Computed values

HISS run on alpha-quartz SiO2 (space group P3221), S on O's site next to a vacancy of O, net spin 1 μB at charge -1 and 0 μB at charge -2, in a metastable form at charge -1 (remark: the same atoms are lower as another defect; it has rearranged away from the named sites; one vibration describes it poorly; such values missed their lab check) finished: S (q = -1, from the q = -2 geometry) = 120, ħΩ (charge -1, -1/-2 configuration coordinate) = 25 meV, S (q = -2, from the q = -1 geometry) = 77, ħΩ (charge -2, -1/-2 configuration coordinate) = 27 meV
DD-r2SCAN run on monoclinic HfO2 (space group P21/c), P-on-O substitution, 3-fold Hf-coordinated O site, mean distance 2.08 Å, total magnetic moment 1 μB for q = +6 and 0 μB for q = +5, metastable configuration for q = +5 (remark: it has rearranged away from the named sites; one charge is never the lowest (negative U); an unsure charge correction; one vibration describes it poorly; such values missed their lab check) finished: S (q = +6, from the q = +5 geometry) = 51, ħΩ (charge +6, +6/+5 configuration coordinate) = 41 meV, S (q = +5, from the q = +6 geometry) = 74, ħΩ (charge +5, +6/+5 configuration coordinate) = 29 meV, PL band width W(0 K) for electron capture by the +6 state = 0.44 eV
HISS run on beta-Si3N4, S-on-N substitution, N site type: 3 × Si at mean 1.73 Å, spin polarization 0 μB at q = +1 and 1 μB at q = 0 (remark: one charge is never the lowest (negative U); one vibration describes it poorly; from an extrapolated curve; such values missed their lab check) finished: S (q = 0, from the q = +1 geometry) = 53